Task: estimate the HSE06 (partly with r²SCAN force constants) + T-matrix result for Nb_C in 3C-SiC (#216) (charge +1, Nb relaxed off the site) (remark: not checked against measurements; the defect's scattering is probably a little low; a weak resonance can come from the cell's size; from a small supercell, whose images affect the defect strongly).
Answer: resonance frequency for phonon scattering 4.2 THz

Task: estimate the HSE06 (partly with r²SCAN force constants) + T-matrix result for Hf_Si in c-Si (neutral, Hf relaxed off the site) (remark: not checked against measurements; from a small supercell, whose images affect the defect strongly).
Answer: resonance frequency for phonon scattering 1.4 THz